Calculated properties

Compound	Symmetry	Method	Lowest zone-centre optic mode frequency (negative when imaginary) [cm-1]
IrRh2Pt	P4/mmm	PET-OMAD-S (machine-learned potential)	97.64
Zn2AgPd8	C2/m, #12	PET-OMAD-S (machine-learned potential)	87.58